Computed values

Formula; Symmetry; System; Functional; Remark; Result; experiment
CdO4Zn3; Amm2; -; r2SCAN+D3(BJ); -; formation energy per atom -1.46 eV per atom; -
S3SeW2; Pmn2_1; freestanding sheet, number of layers: 1; PBE+D3(BJ); -; direction-averaged hole mass mh (harmonic mean) 0.438 m₀; -
S3Te2Zn5(100) surface; C2; film 17.8 angstroms in thickness; DFT (PBE); doubtful: it includes the strain energy of another functional's geometry; surface energy 0.72 J/m2; -
As3Ga4P; Amm2; neutral vacancy on the arsenic sublattice (site 1 of 2), referenced to the elemental phases, 48 atoms per supercell, biaxial ε∥ = -1.5% in (001); PBEsol+D3(BJ); doubtful: it includes the strain energy of another functional's geometry; E_form 2.94 eV; -
ZrN; P63/mmc; -; rVV10; doubtful: it includes the strain energy of another functional's geometry; formation energy per atom -1.73 eV per atom; ZrN (cubic, Fm-3m): formation enthalpy -368.2 kJ/mol (298 K)
ceria (CeO2); -; zirconium at the cerium position, on 1 of 8 sublattice sites; DFT (PBE); -; substitution energy E_sub 0.65 eV; -
B4CdH16Mg; Cmm2; -; mBJ; -; direction-averaged hole mass mh (harmonic mean) 2.689 m₀; -
Ni2GeSi; Pmc21; -; BLYP; -; DOS near EF (about ±0.2 eV) 0.283 states/eV per atom; -
Mn2O8SSe; Amm2; -; DFT-LDA; doubtful: it includes the strain energy of another functional's geometry; formation energy per atom -1.37 eV per atom; -
half-Heusler PdSbSc(110) surface; F-43m; film 8.9 angstroms in thickness; HSE06 hybrid DFT; -; electron affinity 3.46 eV; -
AlAs3In2; I-4m2; -; PET-OMat-S (machine-learned potential); -; volume 27.4 A^3/atom; -
HfO4Zr; P-4m2; neutral hafnium-on-zirconium antisite defect, 48-atom supercell, referenced to the pure elements; DFT-LDA; doubtful: it includes the strain energy of another functional's geometry; E_form 0.04 eV; -